r²SCAN+U predicts that Li2MnFe(BO3)2 [Cc] has a VB1–VB2 splitting in the spin channel of the VBM of 0.00 eV. r2SCAN predicts that Li4RhSnO6 [C2] has a VB1–VB2 splitting in the spin channel of the VBM of 0.16 eV. r2SCAN predicts that AuF4 [Fdd2] has a VB1–VB2 splitting in the spin channel of the VBM of 0.09 eV. r²SCAN+U predicts that Li4NiNbO6 [C2] has a VB1–VB2 splitting in the spin channel of the VBM of 0.69 eV. r²SCAN+rVV10 gives Cm(NO3)(SO4)·3H2O [P21/m] a VB1–VB2 splitting in the spin channel of the VBM of 0.01 eV. r²SCAN+U predicts that Tl2ZnNiF6 [P4/mmm] has a VB1–VB2 splitting in the spin channel of the VBM of 0.00 eV. r²SCAN+rVV10 predicts that AgNpSbS4 [Imma] has a VB1–VB2 splitting in the spin channel of the VBM of 0.39 eV. r²SCAN+U predicts that MgNiFeO(PO4)2 [Pnma] has a VB1–VB2 splitting in the spin channel of the VBM of 0.00 eV.